Calculated properties

formula, space group, functional, remark, result
CsCl-type NdZn (110) on top of monoclinic ScAl3N4 (010) [wurtzite (11-20)], -, r2SCAN+rVV10 with HSE06 band edges, this method failed a lab check: a barrier's change between two metals on one substrate; 4f levels left out, electron Schottky barrier 1.96 eV; hole Schottky barrier 3.08 eV
hexagonal Cd (0001) on top of cuprite Cu2O (111), -, r2SCAN+rVV10 with HSE06 band edges, this method failed a lab check: a barrier's change between two metals on one substrate, electron Schottky barrier 0.665 eV; hole Schottky barrier 1.29 eV
rhombohedral Ni3S2 (10-11)/cubic ErSb (100), -, r2SCAN+rVV10, -, interface separation energy 1.10 J/m^2; shortest interfacial contact distance 2.51 angstrom; work function difference (Ni3S2 minus ErSb) 0.646 eV
orthorhombic Ba3P4 (100) on a hexagonal MoSe2 (0001) substrate, -, r2SCAN+rVV10 with HSE06 band edges, -, VBM of Ba3P4 relative to MoSe2 -0.0309 eV; CBM of Ba3P4 relative to MoSe2 -0.362 eV
"hexagonal Ti (0001)/fergusonite GdNbO4 (110), fit 3", -, r2SCAN+rVV10, -, shortest interfacial contact distance 2.00 angstrom; interfacial dipole energy 2.79 eV
orthorhombic Y3Ge5 (001)/hexagonal Ru (10-10), -, r2SCAN+rVV10, -, interface separation energy 3.88 J/m^2; shortest interfacial contact distance 2.41 angstrom; work function difference (Y3Ge5 minus Ru) -0.488 eV
Al5NbTi2, I4/mmm, DFT (r2SCAN), -, r2SCAN work of adhesion to Mg(0001) 1.72 J/m^2; interface energy γ_int with the (0001) face of magnesium from r²SCAN 0.50 J/m^2; wetting ratio with the magnesium (0001) surface calculated using the r²SCAN meta-GGA 1.405
rhombohedral CuGaO2 (01-12) on a rock-salt MgO (100) substrate, -, r2SCAN+rVV10 with HSE06 band edges, -, VBM of CuGaO2 relative to MgO 2.12 eV; CBM of CuGaO2 relative to MgO -2.13 eV